Nb2P (space group Pmma) was studied in rev-vdW-DF2, where its highest phonon frequency, without LO-TO splitting equals 447 cm-1, its zero-point energy equals 0.044 eV/atom and its vibrational entropy at 298 K per mole of formula units equals 76.6 J/(mol K).

The band of the symmetric N-H stretch of NH2 bonded to Hf and Si (one mode per cell) at the reacting site after the step N-H* + HfCl4 → N-HfCl3* + HCl on silicon (100)-(2×1) surface with one NH2 group and one hydrogen atom per dimer and the groups lined up on one side of the row (supercell cross-section 1.2 nm²) was studied in r²SCAN+rVV10 (remark: the product may have lower forms), where its harmonic wavenumber equals 3404 cm-1, its anharmonic wavenumber (Morse estimate) equals 3245 cm-1 and its harmonic wavenumber with D in place of H equals 2461 cm-1.

Within r2SCAN, a Zn atom (neighbours O at 1.92, 1.93 and 2.00 Å; H at 1.67 Å; nearest metal Zn at 2.69 Å; 1.67 Å from the defect) at interstitial H (charge 0; as H on metal; nearest metals Zn at 1.7 Å, Zn at 1.9 Å, Ga at 3.1 Å, Zn at 3.4 Å and Ga at 3.6 Å) in a-Ga-Zn-O (cation ratio Ga:Zn = 1:1) (remark: a learned potential made the glass; the structure isn't a minimum in HSE06; this form is never the stable one in HSE06) is found to have a net s spin on the atom (in its PAW sphere) of 0.008 electrons, a net p spin on the atom (in its PAW sphere) of 0.030 electrons and a net d spin on the atom (in its PAW sphere) of 0.054 electrons.

Within r2SCAN, an O atom (bonded to 3 Ga; 3.20 Å from the defect) at an O vacancy (charge +2; the missing O was bonded to 2 Ga; nearest metals Ga at 2.4 Å, Ga at 2.7 Å, Ga at 3.0 Å, Ga at 3.3 Å and Ga at 3.5 Å) in amorphous-phase Ga2O3 (remark: such values missed their lab check; a learned potential made the glass) is found to have a quadrupole coupling C_Q of ¹⁷O of 4.59 MHz and a field-gradient asymmetry η of 0.55.